Computed values

Formula, Space group, Case, lab value, Method, Remark, Result
Cs4GaAlBi4, P21/m, (130) surface, -, r2SCAN, perhaps lowered by a distortion, surface formation energy 0.24 J/m²
AuLaLiO6Y, "P2_1, No. 4", -, -, r2SCAN, -, shear modulus μ 56 GPa; Young's modulus 145 GPa
Mg2MnO8Ti3, "R3m, No. 160", -, -, "r2SCAN, from the elastic constants", -, vL (polycrystal) 8.03 km/s; transverse elastic wave velocity vt of the polycrystalline material 4.08 km/s; Debye temperature θD calculated from elastic constants 610 K
NaPdRhSb, "P4/nmm, No. 129", (112) surface, -, PBEsol, -, surface formation energy 0.58 J/m²
C2NaSi, "F-43m, No. 216", -, -, "HSE06, on the structure from r2SCAN, of the electrons alone, at long wavelengths", -, Δn (HSE06) 0.000; index of refraction calculated with HSE06 2.126
NpO6W, "I4/m, No. 87", -, -, "r2SCAN+U, with HSE06's ε∞", -, maximum phonon frequency ω_max at Γ (with NAC) 957 cm-1; highest principal index of refraction 2.47
InGeSiP, Pmn21, -, -, "r2SCAN, of the electrons alone, at long wavelengths", -, birefringence 0.103; RI 3.437
CaO8Pb2Sr5, "I-42m, No. 121", -, -, r2SCAN, -, formation energy -2.54 eV atom⁻¹
B2BeS4, "I-4, No. 82", -, -, r2SCAN, -, shear modulus μ 78 GPa; Young's modulus 184 GPa
MnO5SiTi, "P-1, No. 2", -, -, "a learned potential, harmonic, on a structure that the potential relaxed and DFT didn't", -, "MLIP-predicted lowest ω_opt(Γ) (< 0 if imaginary) -177 cm-1; MLIP highest zone-center phonon frequency without the non-analytical correction 1011 cm-1; lowest cell-doubling zone-boundary phonon frequency (MLIP, imaginary modes shown as negative) -167 cm-1; wavenumber of the largest imaginary mode from a machine-learned force field (written as negative, 0 if absent) -177 cm-1; phonon ω_max (MLIP) 1068 cm-1"
Ag8BrCl, "Amm2, No. 38", -, -, rev-vdW-DF2, -, cell volume per atom 20.2 Å^3/atom
AsCuSeTe, "P2_1/c, No. 14", -, -, r2SCAN, -, theoretical electronic band gap 0.33 eV
β-GaNi, -, -, -, PBEsol, -, density 8.99 g/cm3; formation energy ΔEcp relative to the most competing phases 37 meV atom⁻¹; total density of states (TDOS) at EF 0.42 per eV per atom
AuH3K, "I4/mmm, No. 139", -, -, r2SCAN+rVV10, -, formation energy -0.23 eV atom⁻¹
AgAl2In4Li5Te12, "I-4, No. 82", -, -, HSE06, -, theoretical direct band gap 2.27 eV
C4Ta5, "I4/m, No. 87", -, -, r2SCAN, -, shear modulus μ 183 GPa; Young's modulus 455 GPa
Al2LiN4Ta, "Pmn2_1, No. 31", -, -, r2SCAN, -, "maximum thickness-mode coupling k_t² for longitudinal bulk acoustic waves 8.8 %; maximum longitudinal piezoelectric strain coefficient 9.4 pC/N; maximum longitudinal piezoelectric constant e33 1.37 C/m2; maximum effective transverse piezoelectric coefficient e31,f 0.96 C/m2; g33,max 86.0 mV m/N; maximum energy harvesting figure of merit e31,f²/ε 8.8 GPa"
AlB2FeO6, "R32, No. 155", -, -, r2SCAN+U, -, formation energy -2.61 eV atom⁻¹
AlGaN4SiZn, "I-4, No. 82", "temperature: 600, bands: hse06, doping: 21", -, "Boltzmann transport at a constant relaxation time (r2SCAN's bands fitted to HSE06's, with spin-orbit coupling)", -, "(S²σ)_max for hole doping (CRTA, τ = 10 fs, T = 600 K) 37.9 μW/(cm K²); doping-optimized p-type power factor along the most favorable axis at 600 K for a 10 fs scattering time 49.8 μW/(cm K²); p-type PF_best/PF_worst at 600 K and the optimal doping for the best axis 2.5"
zinc-blende boron nitride, -, -, "formation enthalpy = -266.1 kJ/mol (cubic (c-BN), 298 K)", r2SCAN, -, formation energy -1.32 eV atom⁻¹
diniobium nitride (Nb2N), "Pbcn, No. 60", -, -, r2SCAN, -, cell volume per atom 13.5 Å^3/atom
CsNiO2, "P1, No. 1", -, -, r2SCAN+U, -, largest local moment 1.78 μB; spontaneous magnetization 0.03 T; FM stabilisation energy against the most favourable competing order -79.3 meV per magnetic atom
La5Ni4C4, I-4m2, -, -, r2SCAN, -, net magnetization 0.00 μB/atom
BiCd(OH)Te2·5H2O, "Cm, No. 8", -, -, optB86b-vdW, -, formation energy -0.88 eV atom⁻¹